{"compound": "*MoO2Br2 → *MoO2Br + *Br on Mo(110) predosed with bromine to 3.6 atoms nm⁻²", "system": "A = 1.12 nm²", "method": "r2SCAN+rVV10//rev-vdW-DF2", "remark": "the same calculation in rev-vdW-DF2 missed its lab check on clean surfaces' barriers; the layer rearranges into a higher form than its reference, and a lower one may exist; it may split as it lands; the saddle has no imaginary mode on a rigid slab", "activation barrier from the adsorbed reactant [eV]": 0.51}